Calculated properties

Task: estimate the GGA-PBEsol result for rhombohedral Pb₃Sn₂SeTe₄ (R3̄m, #166) (remark: without LO-TO splitting).
Answer: maximum zone-center phonon frequency (no LO-TO splitting) 135 cm^-1

Q: What does r²SCAN give for tetragonal magnesium boron nitride (Mg₃BN₃) (P4/mmm, #123) (under 5 GPa pressure) (remark: without LO-TO splitting)?
A: The maximum zone-center phonon frequency (no LO-TO splitting) is 1805 cm^-1.

Q: What does GGA-PBEsol give for monoclinic MgHg₃SeTe₂S (Pm, #6) (remark: without LO-TO splitting)?
A: The maximum zone-center phonon frequency (no LO-TO splitting) is 338 cm^-1.

Task: estimate the GGA-PBEsol result for tetragonal YTaAs (I4/mmm, #139) (+1.5% (001) biaxial strain) (remark: without LO-TO splitting).
Answer: maximum zone-center phonon frequency (no LO-TO splitting) 213 cm^-1